Simulation summary

formula & space group & experimental value & theory & remark & E_form [eV/atom] \\
\hline
LaCoNiAs2 & I-4m2 & - & rMS-RPBEl & doubtful: it relaxed to a cell whose proportions differ from the given one's by over 8% & -0.82 \\
LaYPd2 & P4/mmm & - & DFT-r2SCAN & - & -0.84 \\
MgHg2ZnTe4 & P-4m2 & - & DFT-HSE06 & - & -0.54 \\
Ta3Nb2W & Cmmm & - & WC & doubtful: it includes the strain energy of another functional's geometry & -0.03 \\
Hf3Au2 & I4/mmm & - & PET-OMAD-S (machine-learned potential) & - & -0.42 \\
BaPtCd3 & I4mm & - & DFT-PBEsol & - & -0.39 \\
Sb2Ga2PAs3 & Pmm2 & - & DFT-r2SCAN & - & 0.10 \\
Sc2InYN4 & Cmmm & - & rMS-RPBEl & - & -1.15 \\
Mg2OS & Pmmn & - & RPA@r2SCAN & - & -2.38 \\
FrTl2TaO4 & I-42m & - & DFT-PBEsol & - & -1.77 \\
Sc2Ta3TiFe6 & I4mm & - & r2SCAN+rVV10 & - & -0.06 \\
Pb3SnS4 & R-3m & - & DFT-r2SCAN & - & -0.62 \\
RhScAl2S6 & R-3 & - & DFT-HSE06 & - & -1.21 \\
Zn6S5Se & R3m & - & PET-OMAD-S (machine-learned potential) & - & -0.80 \\
calcium fluoride & Pnnm & CaF2 (Fm-3m): formation enthalpy = -1215 kJ/mol (298.15 K) & DFT-PBEsol & - & -3.89 \\
ScAl5N6 & P31m & - & PET-OMAD-S+D3(BJ) (machine-learned potential) & - & -1.58 \\
V4N & Cmmm & - & DFT-HSE06 & doubtful: it includes the strain energy of another functional's geometry & -0.66 \\
Li3ReO4 & I-42m & - & DFT-r2SCAN & - & -1.89 \\
Al5As4Sb & R3m & - & DFT-HSE06 & doubtful: it includes the strain energy of another functional's geometry & -0.54 \\
HfZrTa2Si2 & I4mm & - & TM & - & -0.78 \\
CaAgIn5 & P4/mmm & - & PET-OMat-S (machine-learned potential) & - & -0.21 \\
Ti2Cr2C3 & C2/m & - & DFT-PBEsol & - & -0.60 \\
Mg2Zn3Se5 & R3m & - & MACE-MPA-0 (machine-learned potential) & - & -0.93 \\
FrOsF6 & R-3 & - & SCAN+rVV10 & - & -2.35 \\
Hf2TiNbN4 & P2/m & - & DFT-HSE06 & - & -1.60 \\
Mg2Cd2SeTe3 & Fmm2 & - & DFT (LDA) & doubtful: it includes the strain energy of another functional's geometry & -0.66 \\
Cd3HgSn4Se4 & P3m1 & - & DFT (LDA) & doubtful: it includes the strain energy of another functional's geometry & -0.22 \\
BaIrSnO6 & P312 & - & DFT (LDA) & not the ground state; doubtful & -1.92 \\
SnSb2Se2Te2 & R3m & - & rVV10 & - & -0.21 \\
Fe5SiAs & P4/mmm & - & MACE-MPA-0 (machine-learned potential) & doubtful: it relaxed to a cell whose proportions differ from the given one's by over 8% & -0.09 \\
TiPtAuCu & I-4m2 & - & WC & doubtful: it includes the strain energy of another functional's geometry & -0.49 \\
Cs3TaS4 & I-43m & - & DFT-HSE06 & - & -1.38 \\